Task: estimate the AM05 result for Zr4TiNb3Ge4 [I-42m].
Answer: DOS within ~0.4 eV of E_F 0.555 states/eV per atom

Q: What does PBEsol give for TiAlC2 [P-6m2]?
A: The DOS within ~0.2 eV of E_F is 0.596 states/eV per atom, the Fermi velocity averaged over the Fermi surface is 3.529 10⁵ m/s, the Hill shear modulus is 60.20 GPa, the VRH-averaged elastic modulus E is 162.6 GPa, the direction-averaged Drude plasma frequency is 4.708 eV and the ħω_p,ab is 3.585 eV.

Task: estimate the HSEsol result for NaSeTeY [#24] (+0.8% biaxial strain in the (001) plane).
Answer: calculated smallest valence-to-conduction band gap at the same k-point 3.067 eV

Task: estimate the PBEsol result for Ag4IrCu [I422].
Answer: mean atomic volume 16.4 Å3/atom